DFT results

According to DFT-HSE06, cubic Ir3Na4O8 (P4_132) has a calculated smallest direct band-gap energy Eg,dir of 1.20 eV.
According to DFT-r2SCAN, monoclinic Se4SrY2 (C2/m) has a calculated density of 4.47 g cm⁻³ and an E_coh of 5.14 eV per atom. Experimentally, Se4SrY2 (CaFe2O4 type, Pnma) has a density of 5 g/cm³ (X-ray density).
At the r2SCAN+rVV10 level, triclinic HfMnSc2Se6 (P-1) shows a calculated density of 5.63 g cm⁻³, a decomposition energy ΔEd (compound minus competing phases) of 17 meV/atom and an E_coh of 5.10 eV per atom.
According to r2SCAN+U, monoclinic potassium monoferrite (Cc) has a bulk modulus B of 61 GPa.